cubic CuI (110)/hexagonal CdS (11-20) by r²SCAN+rVV10 → work per unit area to separate the interface into two free surfaces 0.315 J/m², shortest nearest-neighbor distance across the interface 2.17 angstrom, interfacial dipole 0.179 eV
Fm-3m VN(100) on P4/mmm Ba2Nb5O9(001) by r²SCAN+rVV10 → work per unit area to separate the interface into two free surfaces 2.27 J/m², shortest nearest-neighbor distance across the interface 2.14 angstrom, contact potential difference Φ(film) − Φ(substrate) 0.626 eV